Computed values

* MgHfAs<sub>2</sub> (space group R3m): HSE06 (remark: doubtful: it includes the strain energy of another functional's geometry) enthalpy of formation -0.8 eV atom⁻¹
* RuSe2 (space group C2/m), sheet, 1 layer: r2SCAN+D3(BJ) ionization potential (IP) 5.1 eV
* K<sub>2</sub>ThAu<sub>2</sub>Te<sub>4</sub>(010) surface (space group C2/m), film thickness 9.1 Å: r²SCAN E<sub>vac</sub> − E<sub>CBM</sub> 3.4 eV
* In2Te (space group C2/m), (100) surface, 12.5 Å film: HSE06 (remark: doubtful: it includes the strain energy of another functional's geometry) surface energy per unit area 0.2 J/m²
* B20 PtAl (space group P2<sub>1</sub>3): HSE12s DOS near E<sub>F</sub> (about ±0.4 eV) 0.196 states/eV per atom
* Ge<sub>3</sub>Se<sub>2</sub>Te(010) surface (space group P2<sub>1</sub>/m), film thickness 4.0 Å: r²SCAN ionization potential (IP) 5.3 eV
* Ag<sub>2</sub>CuPS<sub>4</sub>(100) surface (space group I-4), film thickness 11.1 Å: HSE06 E<sub>vac</sub> − E<sub>CBM</sub> 3.7 eV
* Sc<sub>2</sub>HfSiO<sub>7</sub> (space group Cm), Se<sub>O</sub> defect (site 3 of 5), 14.3% Se doping: WC calculated width of the largest electronic gap close to E<sub>F</sub> 3.107 eV, calculated electronic gap between occupied and empty levels 3.107 eV
* Ge<sub>2</sub>SnF<sub>8</sub> (space group C2/m), H<sub>F</sub> defect (site 3 of 3), 1 of 24 replaced: rVV10 substitution energy E<sub>sub</sub> 3.4 eV
* Au (space group Im-3m), Co<sub>Au</sub> defect, 1 of 32 replaced: BEEF-vdW (remark: doubtful: it includes the strain energy of another functional's geometry) substitution energy E<sub>sub</sub> 1.0 eV
* Mg<sub>3</sub>Cd<sub>3</sub>STe<sub>5</sub> (space group P3m1), V<sub>Cd</sub><sup>0</sup> defect (next to 4 Te), 48 atoms per supercell, pure elements as reference: PBEsol+D3(BJ) (remark: doubtful: it includes the strain energy of another functional's geometry) E<sub>form</sub> 2.5 eV
* VNbO<sub>4</sub> (space group Pmma): optB88-vdW calculated width of the largest electronic gap close to E<sub>F</sub> 1.908 eV, calculated electronic gap between occupied and empty levels 0.000 eV
* FePd<sub>5</sub>(010) surface (space group Cmmm), film thickness 22.9 Å: r²SCAN DOS near E<sub>F</sub> (about ±0.2 eV) 0.714 states/eV per atom, spin polarization near the Fermi level -50.84 %, largest local spin magnetic moment μ<sub>spin</sub> 3.527 μB
* RbLiCl<sub>2</sub>(100) surface (space group Cmcm), film thickness 10.2 Å: HSEsol calculated lowest direct band-gap energy E<sub>dir</sub> 5.868 eV
* trirutile ZnTa<sub>2</sub>O<sub>6</sub>, Ir<sub>Zn</sub> defect, 1 of 4 replaced: vdW-DF3-opt2 (remark: doubtful) substitution energy E<sub>sub</sub> 3.7 eV
* W<sub>2</sub>RuCuAl<sub>4</sub> (space group Pmm2): TM DOS near E<sub>F</sub> (about ±0.4 eV) 0.523 states/eV per atom
* FeNiTe (space group P-3m1), 2D sheet, number of layers: 2: r2SCAN+rVV10 (remark: doubtful: differences from other cells or methods may come from unequal k-meshes, smearings or other settings) net magnetic moment μ 1.1 μB/atom
* PdNi, (11-20) thin film, ~8 Å thick, outermost Pd replaced by Ru: HSE03 DOS near E<sub>F</sub> (about ±0.2 eV) 0.303 states/eV per atom, spin polarization near the Fermi level -30.22 %, largest local spin magnetic moment μ<sub>spin</sub> 2.225 μB
* RuCu<sub>2</sub>Al<sub>6</sub>(11-20) surface (space group P-3m1), film thickness 8.1 Å: optB88-vdW (remark: doubtful: it includes the strain energy of another functional's geometry) surface energy per unit area 1.4 J/m²
* NbNi(110) surface (space group P4/mmm), film thickness 13.4 Å: BEEF-vdW work function 4.3 eV
* HfSn<sub>2</sub>S<sub>4</sub>Se<sub>2</sub> (space group C2/m), 2D sheet, number of layers: 2: r2SCAN+rVV10 CBM effective mass 0.63 m_e
* Zr<sub>2</sub>Si (space group I4/mcm), Sn<sub>Si</sub> defect, 1 of 8 replaced: HSEsol DOS near E<sub>F</sub> (about ±0.4 eV) 0.390 states/eV per atom
* In3GaN2As2 (space group Cm), (010) surface, 9.6 Å film: HISS E<sub>vac</sub> − E<sub>CBM</sub> 4.2 eV
* Pt<sub>6</sub>AuCu<sub>5</sub> (space group Immm), V<sub>Cu</sub><sup>0</sup> defect (site 2 of 3), 36 atoms per supercell, pure elements as reference: r²SCAN E<sub>form</sub> 1.5 eV
* HfZrPtSe<sub>6</sub> (space group P3m1), Br<sub>Se</sub> defect (site 6 of 6), 1 of 24 replaced: rVV10 DOS near E<sub>F</sub> (about ±0.4 eV) 0.286 states/eV per atom
* Sn4S5 (space group I4/m): PBEsol V/N 24 Å3/atom
* NbAu<sub>4</sub>(001) surface (space group I4/mmm), film thickness 10.2 Å: r²SCAN ⟨d<sub>NN</sub>⟩ 2.893 Å, distance between the top and bottom atomic planes of the slab 8.134 Å, minimum atomic pair distance r<sub>min</sub> 2.874 Å
* Ga<sub>8</sub>P<sub>5</sub>Sb<sub>3</sub> (space group R3), V<sub>Ga</sub><sup>0</sup> defect (next to 4 P), periodic cell with 32 atoms: r²SCAN mean outward relaxation of the nearest neighbours around the defect 0.136 Å, maximum host-atom displacement 0.299 Å
* Co<sub>2</sub>AuSe<sub>4</sub> (space group I4<sub>1</sub>/amd), Te<sub>Se</sub> defect, 1 of 16 replaced: optB88-vdW (remark: doubtful: it includes the strain energy of another functional's geometry) substitution energy E<sub>sub</sub> 0.3 eV
* Li<sub>2</sub>PtH<sub>6</sub>(111) surface (space group Fm-3m), film thickness 7.6 Å: WC calculated VBM–CBM gap 3.5 eV
* Sr<sub>2</sub>Ca<sub>3</sub>Zn<sub>2</sub> (space group C2/m): r²SCAN DOS near E<sub>F</sub> (about ±0.2 eV) 1.067 states/eV per atom
* Cd2Hg5Te7 (space group I-4m2), In substituting for Hg (site 1 of 3), 1 in 10: r²SCAN (remark: doubtful) substitution energy E<sub>sub</sub> -0.1 eV